Task: estimate the ωB97M-V/SMD//B3LYP-D4 with no outer waters result for Ru(C$_{2}$H$_{4}$N$_{4}$)(H$_{2}$O)$_{5}$³⁺ (aq) (octahedral, doublet, ligand bound by 1 ring N, protonated at ring N; ligand, in any protonation state: 3-amino-1,2,4-triazole).
Answer: Wiberg bond order of the Ru–N(ring) bond 0.62, lowest Ru–O(H2O) WBI 0.32 and largest Ru–O(water) Wiberg bond index 0.40

Task: estimate the ωB97M-V/SMD//B3LYP-D4 with no outer waters result for aqueous [Ru(C6H5N3)(H2O)5]²⁺ (octahedral, singlet, ligand bound by 1 ring N, protonated at ring N; ligand, in any protonation state: benzotriazole).
Answer: Wiberg bond order of the Ru–N(ring) bond 0.49, lowest Ru–O(H2O) WBI 0.24 and largest Ru–O(water) Wiberg bond index 0.30